{"compound": "β-Ga2O3:Y (C2/m) with [Y] = 1.6×10²¹ cm⁻³ (4.17% of the Ga sites)", "system": "ordered array of neutral impurities, 6 nearest-neighbor O, pure host's r2SCAN lattice, local symmetry Cs, spin-orbit coupling neglected", "method": "HSE06 on r2SCAN geometries", "remark": "not checked against measurements", "number of free carriers per dopant atom in the host bands": 0.00, "theoretical Eg (undoped host) [eV]": 4.149, "theoretical gap between occupied and unoccupied bands of the doped supercell at the sampled k-points [eV]": 4.305}
{"compound": "β-Ga2O3 (C2/m) containing Mo_Ga defects at 6.3×10²⁰ cm⁻³ (1.67% of all Ga sites)", "system": "ordered array of neutral impurities, 6 nearest-neighbor O, pure host's r2SCAN lattice, spin-orbit coupling neglected", "method": "TASK on r2SCAN geometries", "remark": "not checked against measurements; one dopant per cell can't show mixed charge states", "number of free carriers per dopant atom in the host bands": 0.00}
{"compound": "Ge (Fd-3m) with Pb on 1.56% of the Ge sites (6.8×10²⁰ cm⁻³)", "system": "periodic array of neutral dopants, at the undoped r2SCAN lattice, no spin-orbit coupling, conduction band edge taken at L", "method": "LAK on r2SCAN geometries", "remark": "not checked against measurements", "number of free carriers per dopant atom in the host bands": 0.00}
{"compound": "GaN (P63mc) with Si on 2.78% of the N sites (1.2×10²¹ cm⁻³)", "system": "periodic array of neutral dopants, at the undoped r2SCAN lattice, no spin-orbit coupling", "method": "TASK on r2SCAN geometries", "remark": "not checked against measurements; one dopant per cell can't show mixed charge states", "number of free carriers per dopant atom in the host bands": 0.00}
{"compound": "SnO2:Ti (P42/mnm, 4.17% of the Sn sublattice, [Ti] = 1.1×10²¹ cm⁻³)", "system": "neutral dopants on a regular lattice, r2SCAN cell of the dopant-free crystal, SOC off", "method": "r2SCAN meta-GGA", "remark": "not checked against measurements", "number of free carriers per dopant atom in the host bands": 0.00}
{"compound": "GaN (P63mc) with Ge on 2.78% of the N sites (1.2×10²¹ cm⁻³)", "system": "periodic array of neutral dopants, at the undoped r2SCAN lattice, no spin-orbit coupling", "method": "TASK on r2SCAN geometries", "remark": "not checked against measurements; one dopant per cell can't show mixed charge states", "number of free carriers per dopant atom in the host bands": 0.00}
{"compound": "3C-SiC (F-43m) with Sn on 3.12% of the C sites (1.5×10²¹ cm⁻³)", "system": "periodic array of neutral dopants, at the undoped r2SCAN lattice, no spin-orbit coupling", "method": "TASK on r2SCAN geometries", "remark": "not checked against measurements", "number of free carriers per dopant atom in the host bands": 0.00}
{"compound": "S-doped InGaZnO4 (R3m, 6.25% of O sites substituted, 3.1×10²¹ cm⁻³)", "system": "crystal with Ga and Zn in separate layers, periodic array of neutral dopants, site beside 1 Ga and 3 Zn, at the undoped r2SCAN lattice, site symmetry 3m, no spin-orbit coupling", "method": "r2SCAN meta-GGA", "remark": "not checked against measurements; another form is close in energy, and other methods may prefer it", "number of free carriers per dopant atom in the host bands": 0.00}
{"compound": "Sc-doped InGaZnO4 (R3m, 6.25% of In sites, 7.7×10²⁰ cm⁻³)", "system": "crystal with separate Ga and Zn layers, neutral dopants in a periodic supercell, undoped r2SCAN lattice parameters, without SOC", "method": "r2SCAN meta-GGA", "remark": "not checked against measurements", "number of free carriers per dopant atom in the host bands": 0.00}
{"compound": "InP (F-43m) with C replacing 3.7% of the In atoms (7.3×10²⁰ cm⁻³)", "system": "periodic array of neutral dopants, at the undoped r2SCAN+rVV10 lattice, site symmetry 3m, no spin-orbit coupling", "method": "LAK on r2SCAN geometries", "remark": "not checked against measurements; another form is close in energy, and other methods may prefer it; one dopant per cell can't show mixed charge states", "number of free carriers per dopant atom in the host bands": 0.00}
{"compound": "Bi-substituted 4H-SiC (P63mc, 6.25% of C atoms replaced, dopant density 3.0×10²¹ cm⁻³)", "system": "charge-neutral periodic doping, hexagonal site bonded to 4 silicon atoms, cell fixed to the undoped r2SCAN lattice, dopant site symmetry 3m, no spin-orbit interaction", "method": "r2SCAN meta-GGA", "remark": "not checked against measurements; another form is close in energy, and other methods may prefer it; one dopant per cell can't show mixed charge states", "number of free carriers per dopant atom in the host bands": 0.00}
{"compound": "4H-SiC (P63mc) with Al on 1.56% of the C sites (7.6×10²⁰ cm⁻³)", "system": "periodic array of neutral dopants, site beside 4 Si (hexagonal), at the undoped r2SCAN lattice, site symmetry 3m, no spin-orbit coupling", "method": "LAK on r2SCAN geometries", "remark": "not checked against measurements; another form is close in energy, and other methods may prefer it; one dopant per cell can't show mixed charge states", "number of free carriers per dopant atom in the host bands": 0.00}
{"compound": "Ce-substituted SnO2 (P42/mnm, 2.08% of the Sn sublattice, dopant concentration 5.7×10²⁰ cm⁻³)", "system": "neutral dopants on a regular lattice, r2SCAN cell of the dopant-free crystal, SOC off", "method": "r2SCAN meta-GGA", "remark": "not checked against measurements", "number of free carriers per dopant atom in the host bands": 0.00}
{"compound": "Si (Fd-3m) with Sn on 0.781% of the Si sites (3.9×10²⁰ cm⁻³)", "system": "periodic array of neutral dopants, at the undoped r2SCAN lattice, no spin-orbit coupling", "method": "LAK on r2SCAN geometries", "remark": "not checked against measurements", "number of free carriers per dopant atom in the host bands": 0.00}
{"compound": "Si3Ge in the P-4m2 structure with 2.08% substitution of Si by C (7.5×10²⁰ cm⁻³)", "system": "ordered alloy, periodic array of neutral dopants, site beside 4 Si, at the undoped r2SCAN lattice, site symmetry -42m, no spin-orbit coupling", "method": "TASK on r2SCAN geometries", "remark": "not checked against measurements; another form is close in energy, and other methods may prefer it", "number of free carriers per dopant atom in the host bands": 0.00}
{"compound": "InGaZnO4 (R3m) with Mg on 25% of the Zn sites (3.1×10²¹ cm⁻³)", "system": "crystal with Ga and Zn in separate layers, periodic array of neutral dopants, at the undoped r2SCAN lattice, no spin-orbit coupling", "method": "LAK on r2SCAN geometries", "remark": "not checked against measurements", "number of free carriers per dopant atom in the host bands": 0.00}